crystal & symmetry & system & theory & remark & result & lab value \\
\hline
Ta2CuAgS4 & P3m1 & 2 + 2 superlattice & vdW-DF-cx & - & mean atomic volume 16.9 A^3/atom & - \\
WSeTe & - & 2D sheet & r2SCAN+rVV10 & - & calculated energy band gap 1.56 eV & - \\
MoSSe & - & 2D sheet, bilayer, 0° twist, Se atop Mo & r2SCAN & doubtful & E$_{vac}$ − E$_{VBM}$ 6.05 eV & - \\
HfSnH$_4$ & R$\bar{3}$m, rhombohedral & - & AM05 & doubtful: it includes the strain energy of another functional's geometry & E$_f$ 0.05 eV/atom & - \\
ordered Al$_{0.5}$Ga$_{0.5}$As & P3m1, trigonal & (2,2) superlattice & PW91 & - & mean atomic volume 23.7 A^3/atom & - \\
SiMoN2 & P63/mmc & - & SevenNet-0 (machine-learned potential) & - & max. Γ phonon freq. (computed cell) 778.2 cm^-1 & - \\
ZrTiNb$_2$Si$_4$ & Pmmm, orthorhombic & (1,1) superlattice & PET-MAD-S 1.6 (machine-learned potential) & - & E$_f$ -0.41 eV/atom & - \\
ordered AlTe$_{0.5}$Se$_{0.5}$ & - & 2D sheet, double layer, 180° relative rotation, Se facing a hollow of the other layer & LDA & - & calculated energy band gap 1.33 eV & - \\
SnPtSe$_4$ & C2/m, monoclinic & - & PBEsol & - & calculated energy band gap 0.00 eV & - \\
CdZnSSe & P3m1, trigonal & - & PET-OMAD-S (machine-learned potential) & - & mean atomic volume 23.5 A^3/atom & - \\
MoSeTe & - & 2D sheet, bilayer, 0° twist, Se atop Te & HSE06 & - & calculated minimum direct energy gap 1.319 eV & - \\
HfTiSe2TeS & P3m1 & 1 + 1 superlattice & HSE06 & - & calculated energy band gap 0.00 eV & - \\
InGaPAs & Pm, monoclinic & (1,1) superlattice & CHGNet 0.3.0+D3(BJ) (machine-learned potential) & - & mean atomic volume 23.7 A^3/atom & - \\
AlGa$_2$P$_3$ & P3m1, trigonal & - & PBE0@PBE & - & calculated energy band gap 2.88 eV & - \\
BaSrW$_2$O$_6$ & P4/mmm, tetragonal & - & PBEsol & - & mean atomic volume 12.8 A^3/atom & - \\
InGaTe2 & - & sheet, two layers, turned 180°, Te over In & PBEsol+D3 & doubtful & E$_{vac}$ − E$_{VBM}$ 5.01 eV & - \\
gadolinium scandate & P3m1, trigonal & (1,1) superlattice & r2SCAN & - & harmonic mean of the directional hole effective masses 0.989 m0; max. atomic spin moment m$_s$ 6.744 μB & - \\
Ga3PAsSb & Imm2 & - & PET-MAD-S 1.6+D3(BJ) (machine-learned potential) & - & mean atomic volume 23.4 A^3/atom & - \\
CoNiAgCuSn$_4$ & P2/m, monoclinic & (1,1) superlattice & PBE & - & mean atomic volume 19.8 A^3/atom & - \\
SnPbS$_2$ & Pmn2$_1$, orthorhombic & (2,2) superlattice & HSE06@PBE & - & calculated energy band gap 1.52 eV & SnPbS2 (Pnma): optical gap = 1.05 eV \\
BiSbTe$_3$ & - & 2D sheet & PBE+D3(BJ) & - & E$_f$ -0.08 eV/atom & - \\
TaNbW2C2N2 & Pmm2 & 1 + 1 superlattice & r2SCAN & - & mean atomic volume 10.7 A^3/atom & - \\
ordered Ta$_{0.5}$Nb$_{0.5}$Sb$_2$ & P2/c, monoclinic & (2,2) superlattice & PET-OMAD-S (machine-learned potential) & - & G$_{VRH}$ 68.55 GPa; polycrystalline Young's modulus (Hill) 168.8 GPa; isotropic Poisson ratio (VRH) 0.231; longitudinal wave speed c$_L$ in a polycrystal 4.543 km s⁻¹; polycrystalline transverse sound velocity 2.686 km s⁻¹; Θ$_D$ (elastic) 315.4 K & - \\
Ta3Nb3C2N4 & Pmm2 & 2 + 2 superlattice & PET-OMat-S (machine-learned potential) & - & mean atomic volume 11.2 A^3/atom & - \\